{"formula": "CdSnSCl2", "sg": "Cmcm, #63", "case": "substitutional O on the Cl site (OCl), 1 in every 12 substituted", "xc": "MACE-MPA-0 (machine-learned potential)", "remark": "doubtful: it includes the strain energy of another functional's geometry", "substitution energy E_sub [eV]": 0.26}
{"formula": "2H-YCuO2", "sg": "P6_3/mmc, #194", "case": "substitutional Re on the Y site (ReY), 1 in every 8 substituted", "xc": "WC", "remark": "doubtful: it includes the strain energy of another functional's geometry", "substitution energy E_sub [eV]": 8.58}
{"formula": "Hf3Ta4C7", "sg": "P-1, #2", "case": "substitutional Sc on the Hf site (ScHf) (site 2 of 2), 1 in every 6 substituted", "xc": "HSE06 hybrid DFT", "remark": "doubtful: it includes the strain energy of another functional's geometry", "substitution energy E_sub [eV]": 0.13}
{"formula": "Mg5Hf3", "sg": "P4/mmm, #123", "case": "substitutional In on the Mg site (InMg) (site 3 of 3), 1 in every 20 substituted", "xc": "r2SCAN meta-GGA", "remark": "doubtful", "substitution energy E_sub [eV]": -0.41}
{"formula": "TiPt2S2Se4", "sg": "P-3m1, #164", "case": "substitutional I on the Se site (ISe) (site 1 of 2), 1 in every 16 substituted", "xc": "rVV10", "substitution energy E_sub [eV]": 0.35}
{"formula": "Hf3Ta2S5Se5", "sg": "P3m1, #156", "case": "substitutional I on the S site (IS) (site 1 of 5), 1 in every 15 substituted", "xc": "r²SCAN+D3(BJ)", "substitution energy E_sub [eV]": 0.54}
{"formula": "ScTiNi", "sg": "P-62m, #189", "case": "substitutional Nb on the Sc site (NbSc), 1 in every 9 substituted", "xc": "GGA-PBEsol", "substitution energy E_sub [eV]": 0.93}
{"formula": "HfWSi", "sg": "Pnma, #62", "case": "substitutional Al on the Si site (AlSi), 1 in every 8 substituted", "xc": "GGA-PBEsol", "substitution energy E_sub [eV]": 1.22}
{"formula": "Te", "sg": "P3_121, #152", "case": "Sn at a substitutional site (SnTe), 1 in every 27 substituted", "xc": "PBEsol+D3(BJ)", "remark": "doubtful: it includes the strain energy of another functional's geometry", "substitution energy E_sub [eV]": -0.80}
{"formula": "In2Ga2S3Te", "sg": "Pm, #6", "case": "substitutional Mg on the In site (MgIn) (6-fold site), 1 in every 8 substituted", "xc": "r²SCAN+rVV10", "substitution energy E_sub [eV]": -0.24}
{"formula": "4H(b)-TaSe2", "case": "substitutional Si on the Se site (SiSe) (site 1 of 2), 1 in every 24 substituted", "xc": "r²SCAN+rVV10", "substitution energy E_sub [eV]": 2.45}
{"formula": "MgGeP2", "sg": "I-42d, #122", "case": "substitutional Bi on the Mg site (BiMg), 1 in every 10 substituted", "xc": "r2SCAN meta-GGA", "substitution energy E_sub [eV]": 3.42}
{"formula": "rock-salt MgSe", "sg": "Fm-3m", "case": "Sn substituting for Mg, 1 in 27", "xc": "MACE-MPA-0 (machine-learned potential)", "substitution energy E_sub [eV]": 2.20}
{"formula": "Bi2OS2", "sg": "Cmme, #67", "case": "substitutional Sb on the S site (SbS) (4-fold site), 1 in every 12 substituted", "xc": "rVV10", "substitution energy E_sub [eV]": 2.21}
{"formula": "Mg3Pd2AuGa3", "sg": "P-62m, #189", "case": "substitutional Mn on the Mg site (MnMg), 1 in every 9 substituted", "xc": "SevenNet-l3i5 (machine-learned potential)", "substitution energy E_sub [eV]": 0.99}
{"formula": "Sn2Ge2Si3", "sg": "P1, #1", "case": "substitutional As on the Si site (AsSi) (site 5 of 6), 1 in every 12 substituted", "xc": "rev-vdW-DF2", "remark": "doubtful: it includes the strain energy of another functional's geometry", "substitution energy E_sub [eV]": 0.18}
{"formula": "Pb8S6SeTe", "sg": "P2/m, #10", "case": "substitutional Li on the Pb site (LiPb) (site 3 of 4), 1 in every 16 substituted", "xc": "MACE-MPA-0 (machine-learned potential)", "substitution energy E_sub [eV]": -0.79}
{"formula": "RuCo2Ni2Al5", "sg": "Cm, #8", "case": "substitutional Rh on the Co site (RhCo) (14-fold site), 1 in every 6 substituted", "xc": "PET-OMat-S (machine-learned potential)", "substitution energy E_sub [eV]": -0.92}
{"formula": "Ti3ZnN", "sg": "Cmcm, #63", "case": "substitutional P on the N site (PN), 1 in every 6 substituted", "xc": "r²SCAN+rVV10", "substitution energy E_sub [eV]": 2.85}
{"formula": "Fe3Si", "sg": "Fm-3m", "case": "As substituting for Fe (next to 4 Fe and 4 Si), 1 in 24", "xc": "GGA-PBEsol", "substitution energy E_sub [eV]": 2.28}
{"formula": "TlPdF3", "sg": "Pm-3m, #221", "case": "substitutional Hg on the Tl site (HgTl), 1 in every 8 substituted", "xc": "rev-vdW-DF2", "remark": "doubtful: it includes the strain energy of another functional's geometry", "substitution energy E_sub [eV]": 2.08}
{"formula": "CaCuSn", "sg": "P4/nmm, #129", "case": "substitutional Co on the Cu site (CoCu), 1 in every 8 substituted", "xc": "r2SCAN meta-GGA", "substitution energy E_sub [eV]": 0.35}
{"formula": "SrGa2Te4", "sg": "Cccm, #66", "case": "substitutional Ag on the Sr site (AgSr), 1 in every 4 substituted", "xc": "GGA-PBEsol", "substitution energy E_sub [eV]": 4.43}
{"formula": "Cs2AgNbS4", "sg": "P-1, #2", "case": "substitutional Pb on the Ag site (PbAg), 1 in every 4 substituted", "xc": "r2SCAN meta-GGA", "substitution energy E_sub [eV]": 1.24}
{"formula": "Pb3SSe2", "sg": "P-1, #2", "case": "substitutional As on the Se site (AsSe) (site 1 of 2), 1 in every 8 substituted", "xc": "HSE06 hybrid DFT", "remark": "doubtful", "substitution energy E_sub [eV]": 1.77}
{"formula": "wolframite-type NiMoO4", "sg": "P2/c, #13", "case": "substitutional Ta on the Ni site (TaNi), 1 in every 4 substituted", "xc": "r²SCAN+rVV10", "remark": "not the ground state; doubtful: the run may have ended in a false, metastable or unconverged electronic or spin state", "substitution energy E_sub [eV]": -3.52}
{"formula": "Y8Bi3SbTe4", "sg": "R-3m, #166", "case": "substitutional Br on the Te site (BrTe) (site 1 of 2), 1 in every 8 substituted", "xc": "PET-OMAD-S (machine-learned potential)", "substitution energy E_sub [eV]": 0.58}
{"formula": "SnS2", "sg": "I4_1/amd, #141", "case": "substitutional Si on the Sn site (SiSn), 1 in every 8 substituted", "xc": "AM05", "remark": "doubtful: it includes the strain energy of another functional's geometry", "substitution energy E_sub [eV]": -0.49}
{"formula": "Nb2W2STe7", "sg": "P3m1, #156", "case": "substitutional Cl on the S site (ClS), 1 in every 4 substituted", "xc": "r²SCAN+rVV10", "substitution energy E_sub [eV]": 0.71}
{"formula": "Ag2BiO3", "sg": "Pnn2", "case": "Hg substituting for Ag (3-fold site), 1 in 8", "xc": "DFT-LDA", "remark": "doubtful: it includes the strain energy of another functional's geometry", "substitution energy E_sub [eV]": -0.58}
{"formula": "Co2ZnGe", "sg": "P4/mmm, #123", "case": "substitutional Pd on the Co site (PdCo), 1 in every 16 substituted", "xc": "BEEF-vdW", "remark": "doubtful: it includes the strain energy of another functional's geometry", "substitution energy E_sub [eV]": -0.36}
{"formula": "LaAlTe2", "sg": "Pm", "case": "P substituting for Te (next to 1 Al), 1 in 12", "xc": "GGA-PBEsol", "substitution energy E_sub [eV]": 0.65}